{"formula": "bare Ru(0001) slab", "case": "surface Ru atom (bonded to 9 Ru, and to N and Mo of the adsorbate; 0.2 Å above the adsorbate-free surface's top heavy atom; one of 3 alike) beside intact adsorbed Mo(NMe2)4, adsorbate coverage of 0.99 per nm²", "xc": "r²SCAN ΔSCF on r²SCAN+rVV10 geometries", "remark": "its lab check passed, but had no case like this", "Ru 3d5/2 binding energy (referenced to the Fermi level, calibrated to one measured line) [eV]": 279.98, "Ru 3d5/2 chemical shift referenced to the substrate's own Ru 3d5/2 line [eV]": -0.01, "Ru 3d5/2 BE shift from the substrate line (initial-state part only) [eV]": -0.06, "core-hole screening contribution to the Ru 3d5/2 BE shift relative to the substrate signal [eV]": 0.05}
{"formula": "non-crystalline HfO2 carrying 6.7 OH per nm² of surface", "case": "C atom (bonded to 2 O and C) of intact adsorbed EtCOOH, adsorbate coverage of 0.84 per nm²", "xc": "r²SCAN ΔSCF on r²SCAN+rVV10 geometries", "remark": "its lab check passed, but had no case like this; one small patch, and a learned potential made the glass; less sure, as electrons probably drifted into a level that the hole pulls down", "C 1s binding energy (referenced to the vacuum level of the adsorbate-free surface, calibrated to one measured line) [eV]": 293.77}